At the r2SCAN level, a regular Si-Si bond with added 2 F near the interface of SiO2 on Si(001) (model 3) (depth in Si = 1.6 Å, relative to interface 1) (remark: one site in one model; shallow levels aren't counted) shows an equilibrium charge state for any Fermi level position in the Si gap of 0.00 e.